| Compound | Symmetry | Case | Method | Remark | Result |
|---|---|---|---|---|---|
| AlGa₂PSb₂ | I-4m2 | on the lattice of Ga2AlAsSb2 | DFT-PBEsol | - | electronic density of states near the Fermi level (within about 0.2 eV) 0.387 states/eV per atom |
| GeNiPd | P4/nmm | - | SCAN | - | electronic density of states near the Fermi level (within about 0.2 eV) 0.158 states/eV per atom |
| S₄SnZn₃ | P4/mmm | - | HISS | - | electronic density of states near the Fermi level (within about 0.2 eV) 0.086 states/eV per atom |
| Cd₂HgSn₂Te₅ | Imm2 | on the lattice of HgPb2Sn2Te5 | v2-sregTM | - | electronic density of states near the Fermi level (within about 0.2 eV) 0.284 states/eV per atom |
| CoLa₂Sn | R3m | +1.6% biaxial strain in the (11-20) plane | optB88-vdW | - | electronic density of states near the Fermi level (within about 0.2 eV) 0.993 states/eV per atom; mean Fermi speed 2.166 10⁵ m/s; strain energy Es 1.865 meV atom⁻¹; avg. in-plane stress (+ = tension) 0.681 GPa |
| AgGeSb | P63mc | - | HISS | doubtful: it relaxed to a cell whose proportions differ from the given one's by over 8% | electronic density of states near the Fermi level (within about 0.2 eV) 0.209 states/eV per atom |
| CuLa₂Si₃ | P-6m2 | - | optB88-vdW | - | electronic density of states near the Fermi level (within about 0.2 eV) 0.605 states/eV per atom |
| WC-type MoN | P-6m2 | +2.4% shear strain between [11-20] and [0001] | revTPSS | - | electronic density of states near the Fermi level (within about 0.2 eV) 0.555 states/eV per atom; mean Fermi speed 6.180 10⁵ m/s; strain energy Es 2.067 meV atom⁻¹; stress in shear 2.950 GPa |
| AuRh₂Zr | P4/mmm | - | HSE12s | - | electronic density of states near the Fermi level (within about 0.2 eV) 0.667 states/eV per atom; mean Fermi speed 3.814 10⁵ m/s |
| CuAl5 | C2/m | - | DFT-r2SCAN | - | electronic density of states near the Fermi level (within about 0.2 eV) 0.356 states/eV per atom; polycrystalline shear modulus in the Voigt-Reuss-Hill approximation 44.49 GPa; modulus of elasticity (Hill average) 116.4 GPa; ν_VRH 0.309; longitudinal wave velocity of the polycrystalline aggregate 6.651 km s⁻¹; S-wave velocity of the polycrystalline material 3.498 km s⁻¹ |
| AuIn₃Sb₄ | I-42m | - | rev-vdW-DF2 | - | electronic density of states near the Fermi level (within about 0.2 eV) 0.517 states/eV per atom |
| TiRu7 | Fm-3m | - | HSEsol | doubtful | electronic density of states near the Fermi level (within about 0.2 eV) 0.960 states/eV per atom |